DFT results

Formula  Symmetry  Case  Functional  Remark  Total magnetic moment per atom [μB per atom]
CoNi2  -  (0001)-cut slab, parent-cubic {111} orientation, thickness of about 12 Å, with replacement of the outermost nickel by iron  PBEsol+SOC  -  1.55
PdNi2  No. 164  -  DFT-HSE06  -  0.72
VPd3  -  (111)-cut slab, ca. 11 Å thick, outermost palladium exchanged for zinc  DFT-PBEsol  -  0.53
Fe5Sb4  No. 87  -  DFT-r2SCAN  -  1.24
Ta2CrFe2Ru  No. 12  -  DFT (LDA)  -  0.14
CrIr3(0001) slab  No. 194  slab thickness = 8.5 Å  DFT-r2SCAN  -  0.39
ZrFe4Si2  P42/mnm  -  r2SCAN+rVV10  -  1.29
CaMnAsH(100) slab  No. 129  slab thickness = 3.8 Å  DFT (LDA)  -  0.84
Fe13Ir3  No. 123  -  DFT-PBEsol  -  2.20
MoCo3  No. 59  -  MS0  -  0.60
Co4PtNi  P6/mmm  (11-20) surface, 8.0 Å film  HSE12s  doubtful: the cells may be in different spin or electronic states, so their differences needn't come from the stated change  1.68
TiAlCoCu2  Cmcm  -  DFT-PBEsol  -  0.14
BaMn2Ge2(100) slab  No. 139  slab thickness = 6.0 Å  DFT-r2SCAN  -  0.98
FePt2  P-62m  -  DFT-PBEsol  -  1.26
Ta3TiMn8Al4  No. 221  -  DFT-PBEsol  -  0.56
double perovskite La2NiTiO6  -  -  DFT-HSE06  -  0.20